Computed values

DFT-r2SCAN run on Nd2Si2O7 (P21/c) finished: density = 5.55 g/cm³, energy above competing phases = -36 meV/atom [lab value: density = 5.04 g/cm³ (type G (pseudo-orthorhombic, P21/n), powder, X-ray density)]